According to r²SCAN+SOC, a neutral arsenic vacancy defect (next to 6 Nb) in TaNb7As3P5 (space group C2) (supercell size: 32 atoms, reference: pure elements) has a defect formation enthalpy ΔH_f of 3.98 eV.
According to MACE-MPA-0 (machine-learned potential), a neutral V vacancy (8-fold site) in Ta3V7Ge6 (space group P-62m) (32-atom cell, from the pure elements) has a defect formation enthalpy ΔH_f of 1.29 eV.
According to DFT-PBEsol, a neutral indium vacancy defect in AgCu4In (space group F-43m) (supercell size: 24 atoms, reference: pure elements) has a defect formation enthalpy ΔH_f of 1.96 eV.
At the DFT-PBEsol level, a neutral carbon interstitial in RuRhPt6 (space group P4/mmm) (supercell size: 32 atoms, reference: pure elements) (remark: doubtful) shows a defect formation enthalpy ΔH_f of 1.61 eV.
At the DFT-PBEsol level, a neutral magnesium vacancy defect (site 2 of 2) in Mg2Cd3Te5 (space group Cm) (supercell size: 30 atoms, reference: pure elements) (remark: doubtful) shows a defect formation enthalpy ΔH_f of 3.57 eV.
At the DFT-PBEsol level, a neutral niobium vacancy defect in NbWGe2Si2 (space group P4mm) (supercell size: 24 atoms, reference: pure elements) shows a defect formation enthalpy ΔH_f of 4.13 eV.
At the vdW-DF-C09 level, a neutral silver-on-platinum antisite defect in LaPt2Ag3 (space group P6/mmm) (supercell size: 36 atoms, reference: pure elements) (remark: doubtful: it includes the strain energy of another functional's geometry) shows a defect formation enthalpy ΔH_f of 0.43 eV.
According to DFT-r2SCAN, a neutral molybdenum vacancy defect (site 3 of 5) in Mo12PtSi3 (space group Pmmm) (supercell size: 32 atoms, reference: pure elements) has a defect formation enthalpy ΔH_f of 2.79 eV.
At the DFT-PBEsol level, a neutral Si-on-Ge antisite (site 8 of 8) in Ge2Si (space group Pmm2) (48-atom cell, Si-rich) shows a defect formation enthalpy ΔH_f of 0.04 eV.
At the DFT-HSE06 level, a neutral niobium vacancy defect (site 1 of 2) in body-centered tetragonal NbO2 (space group I4_1/a) (O-rich environment, 48 atoms per supercell) (remark: doubtful: it includes the strain energy of another functional's geometry) shows a defect formation enthalpy ΔH_f of -4.19 eV.
According to DFT-r2SCAN, a neutral tellurium vacancy defect in Pd7Te (space group Fm-3m) (Te-rich environment, 32 atoms per supercell) has a defect formation enthalpy ΔH_f of 2.14 eV.
At the r²SCAN+rVV10 level, a neutral oxygen vacancy defect (site 3 of 4) in monazite-type CaSO4 (supercell size: 24 atoms, reference: pure elements) shows a defect formation enthalpy ΔH_f of 3.07 eV.
At the r²SCAN+rVV10 level, a neutral aluminum vacancy defect (next to 3 Co and 3 Cu) in Hf2CoCu3Al2 (space group P3m1) (supercell size: 32 atoms, reference: pure elements) shows a defect formation enthalpy ΔH_f of 3.61 eV.
According to DFT-PBEsol, a neutral native aluminum interstitial in In3Al2AsSb4 (space group C2) (supercell size: 30 atoms, reference: pure elements) has a defect formation enthalpy ΔH_f of 1.99 eV.
At the DFT-PBEsol level, a neutral native copper interstitial in LaCu4AsP2 (space group P4/nmm) (supercell size: 32 atoms, reference: pure elements) shows a defect formation enthalpy ΔH_f of 0.77 eV.
At the MACE-MPA-0 (machine-learned potential) level, a neutral Pt vacancy in CaLaPt4 (space group F-43m) (24-atom cell, from the pure elements) shows a defect formation enthalpy ΔH_f of 2.33 eV.